DFT results

Calculations on a neutral Ca vacancy (V_Ca) in monoclinic Ca2Cu7Al3 (P2/m) (24-site supercell) with r²SCAN-L yield a N(E) within ~0.4 eV of EF of 0.436 states/eV per atom.